First-principles data

| Compound | Space group | Method | Remark | Excess enthalpy over a mechanical mixture of Pmn21 Ge₂SSe and Pmn21 Ge₂STe [meV atom⁻¹] |
|---|---|---|---|---|
| Ge₄S₂TeSe | Pc | revPBE | doubtful: it includes the strain energy of another functional's geometry | 4.817 |